DFT results

bare (110) facet of InAs, etch step *InCl2 + Cl2(g) → *InCl2-Cl + Cl (on 1 As) (Cl2 splitting its Cl-Cl bond; once the site has reacted with 2 Cl2), 1.57 nm² supercell
functional: rev-vdW-DF2//r2SCAN+rVV10
remark: not checked against measurements; other bonds change too; the product isn't quite the equation's
reaction energy with the separated reactants as the zero of energy: -1.73 eV

otherwise clean GaP(110) surface, reaction SiH3* → SiH2* + H* (decomposition of an adsorbed fragment; the group's H moves to a surface Ga atom that is two bonds from its site, and its Si atom bonds to a surface P atom that is three or more bonds from its site) at two bonded surface atoms (Ga-SiH3 and P-H), cell area 1.25 nm²
functional: HSE06-D3(BJ)//r2SCAN+rVV10
remark: not checked against measurements
ΔE_rxn: -0.07 eV
reaction energy (to the product, at the best site found): -0.21 eV

the reaction NO* → N* + O* on Si/Ti-terminated C54-TiSi2(131) (axes a < b < c)
functional: rev-vdW-DF2
remark: not checked against measurements
reaction energy for separately adsorbed reactants and products: -3.15 eV

β-ZrF4(100) with one additional formula unit of ZrF4, ligand transfer F* + Zn(C2H5)2 → C2H5* + ZnF(C2H5), which hands C2H5 to the added Zr atom (originally bonded to 6 F), 1.54 nm² supercell
functional: r2SCAN+rVV10
remark: not checked against measurements; the product has a lower form
reaction energy from the separated reactants to the separated products: 1.64 eV
desorption energy (E_des) of the gas-phase product: 2.44 eV

clean Pd(111), reaction SiH2Cl2 → SiH2Cl* + Cl* (dissociative adsorption), 1.05 nm² supercell
functional: RPBE//r2SCAN+rVV10
remark: not checked against measurements; its electronic state is in doubt; other bonds change too
reaction energy with the separated reactants as the zero of energy, to the product: -0.59 eV

reaction Ta(N(CH3)2)4(NH)* + H* → Ta(N(CH3)2)3(NH)* + HN(CH3)2* on N-terminated ε-TaN(10-11)
functional: optB88-vdW//rev-vdW-DF2
remark: this method puts whole depositions too far uphill
reaction energy for separately adsorbed reactants and products: -1.23 eV

reaction Al(N(CH3)2)3I* → Al(N(CH3)2)3* + I* on Al/Cu-terminated θ-CuAl2(101)
functional: RPBE//rev-vdW-DF2
remark: this method puts whole depositions too far uphill
reaction energy for separately adsorbed reactants and products: -0.69 eV

amorphous Si2N2O with NH2, OH and NH surface densities of 1.7, 3.4 and 3.4 nm⁻², respectively, etch step (*N)(*O)2Si(NH2) + HCl(g) → (*O)2SiCl(NH2) + *NH (HCl breaking the Si-N back bond), cleavage of the 1.72 Å bond of the Si initially coordinated by O at 1.63 and 1.64 Å and N at 1.71 and 1.72 Å, cell area 1.18 nm²
functional: r2SCAN+rVV10
remark: not checked against measurements; one patch of a glass that a learned potential made; one site of one small amorphous model; the surface is metastable, as it has a lower form
reaction energy E_rxn of product formation at the best site located, referenced to infinitely separated reactants: -0.08 eV